First-principles data

LDA run on KSi (potassium silicide) in P3m1 (remark: doubtful: it includes the strain energy of another functional's geometry) finished: formation energy from the elements = 0.02 eV/atom
MS0 run on CdGeTeO6 in P312 finished: formation energy from the elements = -1.45 eV/atom
BEEF-vdW run on Ir-Cu compound IrCu8 in I4/mmm finished: formation energy from the elements = 0.04 eV/atom
r2SCAN run on Ti-Pd-Zn compound TiPd5Zn in P4/mmm finished: formation energy from the elements = -0.49 eV/atom
MACE-MPA-0 (machine-learned potential) run on YScGa2N4 (yttrium scandium gallium nitride) in P4mm finished: formation energy from the elements = -0.86 eV/atom
OFR2 run on Lu2Rh2Sb in Immm finished: formation energy from the elements = -0.88 eV/atom
HSE06 run on CaNiSi2 (calcium nickel silicide) in R-3m finished: formation energy from the elements = -0.58 eV/atom
HSE06 run on KBaTi2O6 (potassium barium titanium oxide) in Fm-3m finished: formation energy from the elements = -2.71 eV/atom
rev-vdW-DF2 run on In3AuP4 in I-42m (remark: doubtful: it includes the strain energy of another functional's geometry) finished: formation energy from the elements = 0.00 eV/atom
r2SCAN+SOC run on Mo6B3C in Amm2 finished: formation energy from the elements = -0.20 eV/atom
PBEsol run on CuGePTe in R3m finished: formation energy from the elements = 0.00 eV/atom
vdW-DF3-opt2 run on In4PAs2Sb in P-42m finished: formation energy from the elements = -0.14 eV/atom
HSE06 run on Ca4PbTe5 (calcium lead telluride) in I4/mmm finished: formation energy from the elements = -1.57 eV/atom
rev-vdW-DF2 run on Lu2InBiO6 (lutetium indium bismuth oxide) in R3 (remark: doubtful: it includes the strain energy of another functional's geometry) finished: formation energy from the elements = -2.60 eV/atom
r2SCAN run on Na2Cu2SnTe4 (sodium copper tin telluride) in C2/m finished: formation energy from the elements = -0.48 eV/atom
LDA run on ZnSnPAs in R3m finished: formation energy from the elements = -0.08 eV/atom